- Mn-substituted GaN (P63mc, Ga-site dopant fraction 2.78%, dopant concentration 1.2×10²¹ cm⁻³), periodic doping, neutral charge state, lattice vectors held at pristine r2SCAN values, 3m symmetry at the dopant, SOC off: r²SCAN (remark: not checked against measurements) spin magnetic moment per dopant atom 4 μ_B, on-site magnetic moment of manganese 3.70 μ_B, spin moment on the atoms adjacent to Mn -0.05 μ_B
- ditungsten carbide (W2C) (space group P-31m), Zr_W defect: r²SCAN (remark: not checked against measurements) defect formation energy of dissolved Zr, chemical potentials fixed by bulk Zr and bulk W -1.37 eV
- hydroxylated monoclinic HfO2(001) surface bearing 7.6 bridging OH per nm², reaction O-H* + AlEt3 → O-AlEt2* + C2H6 (first ligand exchange), 1.06 nm² supercell: rev-vdW-DF2//r2SCAN+rVV10 (remark: r2SCAN+rVV10 missed its lab check on barriers) intrinsic activation energy (adsorbed state to transition state) 0.23 eV, transition-state energy relative to the separated reactants -1.42 eV, transition-state energy relative to the adsorbed products 1.02 eV, overall E_a (max. rise from any state to a later state, incl. desorption) 0.23 eV
- free-standing Hf0.5Zr0.5O2 slab (parent phase: tetragonal P42/nmc, orientation: (001), cation layers: 6), indexing cell: 3.6 × 3.6 × 5.2 Å, cation order: alternating Hf/Zr planes, biaxial strain: +1.5%, adsorbates: none: one-shot HSE06 on r2SCAN+rVV10 orbitals and geometries (remark: not checked against measurements; it may have no barrier to the lower form; only metastable; the k-mesh can miss a band edge) ionisation energy I (mean of top and bottom faces) 8.27 eV, mean electron affinity of the two faces 2.73 eV, computed band-gap energy (counting any surface states) 5.55 eV
- Ge dangling bond (backed by two Si and one Ge) with added OH near the interface of SiO2 on relaxed Si0.75Ge0.25(001), distance from interface 1 into the Si0.75Ge0.25: 0.9 Å: HSE06 (remark: one site in one model; the passivant also bonds to other atoms; its rebonding leaves an atom further out short of a bond; this method missed its lab check) isotropic HFCC (73Ge) of the atom with the largest spin population, charge state +1 -92.7 MHz
- gaseous La(NH2)(OiPr)2, name: amidodiisopropoxolanthanum: ωB97X-D3(BJ) ZPE 5.957 eV
- a-InGaZnO4 (low density, 5.53 g/cc), 16 O atoms (those within 4 Å of the defect) at an O vacancy with one H 2.7 Å away (charge -1; as H on metal; the missing O was bonded to 1 Ga and 2 Zn; the metals nearest to the vacant site are Ga at 1.4 Å, Zn at 1.8 Å, Ga at 2.9 Å, Zn at 3.4 Å and Ga at 3.7 Å): r²SCAN (remark: not checked against measurements; a learned potential made the glass; metals trap two of the electrons, and in HSE06 such forms are almost never as stable as charge +1; without the cell's charged background, about 0.2 eV higher per unit of positive charge) average initial-state O 1s BE shift vs. the same atoms in the defect-free cell -0.21 eV
- GaN (wurtzite), Zn content 25% and Sn content 25% of cation sites, 0 GPa, Ga24Zn12Sn12N48 quasirandom supercell, single configuration, one polar domain: r2SCAN+rVV10 (remark: this method missed its lab check; the gap is narrow, which makes responses unsure) piezoelectric strain constant d33 4.6 pm/V, piezoelectric strain constant d31 -2.3 pm/V, piezoelectric strain constant d15 -4.9 pm/V, thin-film piezoelectric coefficient d33,f along c, substrate-clamped 3.21 pm/V
- vacancy-compensated La-doped Pca2₁ ZrO2, La on 6.25% of cation sites and vacancies on 1.56% of O sites, uniform cation-plane-crossing switching path through Pbcm (oxygen crosses), (111) film, ε_biax = 0%, one quasirandom Zr30La2O63 cell: PBEsol (remark: not checked against measurements) polarisation switching barrier 126.8 meV per formula unit, energy of the switched state referenced to the as-built state, dopants staying on the same sites 4.6 meV per formula unit, P_s = ΔP/2 along the c axis 65.7 μC/cm²
- MgO (space group Fm-3m), Na on Mg's site next to Ti on Mg's site, in its lowest form at each charge: r²SCAN (remark: not checked against measurements) relaxation volume of the defect with charge -1, electron chemical potential at the VBM 8.8 Å³, charge-state -1 relaxation volume, Fermi level pinned to the conduction band edge -1.0 Å³
- the aqueous cleavage of the Si-O bond of SiF3-OSiH3 (a cluster model of SiO2) by OH⁻, 6 further explicit waters, etchant at 1 mol/L, an alternative to the lowest path found, associative path: PBE0-D3(BJ)/SMD//B3LYP-D4 (remark: this method missed its lab check; rough, as a constrained structure stands in for a saddle) free energy of activation ΔG_act (25 °C, max. rise from reactants or any prior minimum) 52.0 kJ mol⁻¹
- Si(100)-(2×1), with one H on each dimer atom, band of the bend of CH bonded to two C and Hf (the 5th highest in wavenumber of 6 such; 2 modes per cell) at the reacting site after the step Si-H* + HfCp(NMe2)3 → Si-Hf(C5H5)(NMe2)2* + HNMe2, 1.2 nm² cell: r2SCAN+rVV10 (remark: not checked against measurements; the product may have lower forms) infrared intensity per cell for polarization perpendicular to the surface 0.2 km/mol
- the reaction SiI3* → SiI2* + I* on Si-terminated C49-TiSi2(021) (axes a < c < b): RPBE//rev-vdW-DF2 (remark: the surface itself rearranges; an adsorbate has partly split; DFT didn't follow the whole path; the saddle is mainly another motion than the bond's breaking) forward activation barrier from the adsorbed reactant 0.09 eV
- rhenium (Re) (space group P6_3/mmc), unsupported (10-10) film with a thickness of 0.48 nm, made, 4 atomic layers, both surfaces Re-terminated and cleaved 0.80 Å above the next layer, T = 300 K, transport along [0001]: PBEsol + non-self-consistent spin-orbit coupling on rescaled r2SCAN geometries (remark: not checked against measurements) width-normalized ballistic conductance at ΔE_F = -0.2 eV 6.59 G₀/nm, width-normalized ballistic conductance at ΔE_F = -0.1 eV 6.00 G₀/nm, width-normalized ballistic conductance at ΔE_F = +0.1 eV 5.19 G₀/nm, width-normalized ballistic conductance at ΔE_F = +0.2 eV 6.48 G₀/nm
- W(100) without adsorbates, one impact of a neutral 25 eV He atom, impacting along the normal, in-plane distances 0.90 Å from the uppermost W and 1.31 Å from an W 1.5 Å below the top, at 0 K, when the force on the projectile peaks: r²SCAN (remark: not checked against measurements; one trajectory, not a mean) potential energy with respect to the substrate at rest and the projectile at infinite separation 19.88 eV
- Be_i in amorphous W39Si23N38, inserted into the largest voids, then relaxed, average over sites: RPBE on r2SCAN geometries (remark: the same calculation in r2SCAN missed its lab check; a learned potential made the glass; the glass settled further at some sites; single hops understate the barrier to diffusion) energy barrier of the most facile single hop 0.92 eV, solution energy at the saddle point of the lowest-barrier hop, relative to bulk Be 0.31 eV
- HfO2/SiO2 dielectric stack on the (001) surface of Si0.75Ge0.25 constrained in plane to the Si lattice constant, Si atom (bonded to 1 H at 1.55 Å, 2 Si at 2.36 to 2.38 Å and 1 P at 2.37 Å; bonded to the added H and P; 1.3 Å into the Si0.75Ge0.25 from the Si0.75Ge0.25/SiO2 interface at the channel's upper face) at P on Si's site with added H (charge 0; 1.9 Å into the Si0.75Ge0.25 from the Si0.75Ge0.25/SiO2 interface at the channel's upper face) in a stack: HSE06 ΔSCF (remark: atoms' shifts narrowly missed their lab check; one small model of the interface; the alloy is an ordered stand-in; the frozen core made Si's shifts 12% too large in test molecules) Si 2p core-level shift relative to the same atom in the defect-free structure 0.39 eV
- polar o-phase (Pca21) ZrO2 (100) film with 6 layers of metal ions and vacuum on both sides, [001] polar axis, nitrogen replacing surface oxygen, 1 × (2 N for 3 O) per face per 26 Å²: r2SCAN+rVV10 (remark: not checked against measurements; the k-mesh can miss a band edge) electron affinity from the bulk CBM, averaged over both surfaces 3.62 eV
- C dangling bond (backed by three Si, a C adatom over a second-layer C) with added F near the interface of nitrided SiO2 on the polar faces of 4H-SiC, 0.4 Å from interface 1 on the nitrided amorphous SiO2 side, Si face (0001) of 4H-SiC: HISS (remark: one site in one model; the site was built around H, so may be tight; a lower structure may be missing; not checked against measurements) energy of the passivation reaction with atoms taken from or returned to F2 molecules, for a Fermi level in the middle of the 4H-SiC band gap (negative when exothermic) -3.25 eV, energy of passivation by HF with release of 1/2 H2 (exothermic if negative), Fermi level at mid-gap of 4H-SiC -0.21 eV
- 4H-silicon carbide, P_C-C_i pair, h configuration on the C sublattice, M(q = 0) = 1 μ_B, M(q = -1) = 0 μ_B: HISS (remark: such values missed their lab check) E_em for electron capture at q = 0 (vertical, if radiative) 0.55 eV, vertical optical transition energy for electron ionization at q = -1 1.51 eV, photon energy of vertical emission on hole capture at charge -1, if radiative 2.17 eV, vertical excitation energy from the VBM to the defect level, initial charge state 0 3.13 eV
- bond scission in CH3C(CH2)N* to give CH3CN* and CH2* on Si-terminated CoSi2(111) with a pre-existing Co adlayer of 2.7 atoms per nm², surface cell area 1.12 nm²: optB88-vdW//rev-vdW-DF2 (remark: the same calculation in rev-vdW-DF2 missed its lab check on clean surfaces' barriers) forward activation barrier from the adsorbed reactant 1.33 eV, activation barrier for the back reaction starting from separately adsorbed products 0.71 eV, ΔE_TS relative to the clean surface (gas-phase reference for both) -0.19 eV
- MoCl5* → MoCl4* + Cl* on tetragonal MoSi2(112), Si-terminated, 6.5 CH3 nm⁻² precoverage, surface cell area 1.24 nm²: rev-vdW-DF2 (remark: this method missed its lab check on clean surfaces' barriers; the surface itself rearranges; includes a transfer of charge that depends on the cell, and is probably overstated; it may split as it lands; the layer has a lower arrangement that the search missed; may include a further rebuilding of the surface) forward activation barrier from the adsorbed reactant 0.59 eV
- a-SiO2 with 2.1 OSiMe3/nm² and 2.1 OH/nm², C atom (in C3H6O2; bonded to 2 O and C, and to C of the surface) of reacted EtCOOH (turned into C4H9O2 (with CH3 from the slab, on Si)), 0.69 nm⁻² coverage: HSE06 ΔSCF on r2SCAN+rVV10 geometries (remark: its lab check passed, but had no case like this; one small patch, and a learned potential made the glass; the surface is metastable, as it has a lower form; other products may be lower) E_B(C 1s) (adsorbate-free surface E_vac = 0, calibrated to one experimental line) 292.73 eV
- ditungsten nitride (W2N) (space group I4_1/amd), vanadium interstitial defect: RPBE on r2SCAN geometries (remark: not checked against measurements; the host's order may not be its lowest) dissolution energy of V, referenced to bulk V 5.66 eV
- oxygen vacancy in amorphous In–Ga–Zn–O (In:Ga:Zn = 1:4:1), E_F at CBM, ½O2 as reference state, 174-atom structure no. 6: HISS (remark: a learned potential made the glass; not checked against measurements) defect formation energy at the lowest-energy site, q = +2 4.07 eV
- zincite (zinc oxide), Cu_Zn-In_Zn pair, charge +1, spin 1/2, about C1 symmetry, nucleus: O with 1 Cu at 1.91 Å and 3 Zn at 1.95 to 2.01 Å, 1.91 Å from the atom with the most spin: r2SCAN on HSE06 geometries (remark: in a test radical the isotropic part was over 25% off the all-electron value) ¹⁷O isotropic hyperfine coupling constant -21.7 MHz, anisotropic ¹⁷O hyperfine coupling constant b (A∥ = a + 2b) -14.4 MHz
- a-HfO2-coated WSe2 monolayer, Hf atom (bonded to 4 O at 1.94 to 2.01 Å and 1 Se at 3.15 Å; 4.6 Å from the defect's centre; 1.4 Å into the amorphous HfO2 from the interface) at an O vacancy with added H (charge +3; 0.9 Å into the amorphous HfO2 from the interface) in a stack: HSE06 ΔSCF on HSE06+D3(BJ) geometries (remark: atoms' shifts narrowly missed their lab check; one small model of the interface; includes a wider rearrangement of the stack; an unsure alignment; atoms move off their sites; the passivant doesn't stay bonded at the defect; the frozen core made Hf's shifts 21% too large in test molecules) Hf 4f core-level shift relative to the same atom in the defect-free structure 0.30 eV
- initially bare α-Al2O3(1-102), after replacing 0.8 O per nm² by S, reaction O(surface) + H2S(g) → S(surface) + H2O(g), 1.22 nm² surface cell: HSE06//r2SCAN+rVV10 (remark: not checked against measurements) mean energy change of the reaction on going from zero to this coverage 0.56 eV
- the reaction Al(CH3)2ClI* → Al(CH3)2Cl* + I* on Al/Cu-terminated η2-CuAl(001) (axes b < c < a): rev-vdW-DF2 (remark: this method puts whole depositions too far uphill) reaction energy E_rxn, non-interacting separate adsorbates -0.37 eV
- wurtzite Zn0.67Mg0.33O with Ge on 4.17% of the cation sites and compensating vacancies on 4.17% of the cation sites, stress-free, one quasi-random Zn28Mg16Ge2O48 cell, single domain: PBEsol (remark: not checked against measurements) elastic tensor component C11 175 GPa, elastic tensor component C12 100 GPa, elastic tensor component C13 84 GPa, elastic tensor component C33 149 GPa, elastic tensor component C44 39 GPa
- indium-doped P6₃mc GaN with 1.39% substitution on the gallium sublattice (6.1×10²⁰ dopant atoms/cm³), periodic neutral impurities, r2SCAN lattice of the undoped host, spin-orbit coupling neglected: LAK on r2SCAN geometries (remark: not checked against measurements) number of free carriers per dopant atom in the host bands 0.00
- anatase-structured TiO2–SnO2 ordered as a (100) superlattice, alternating 2 and 1 cation planes, zero stress: r2SCAN+rVV10 (remark: not checked against measurements) energy relative to 0.667 anatase TiO2 + 0.333 rutile SnO2 184.3 meV per formula unit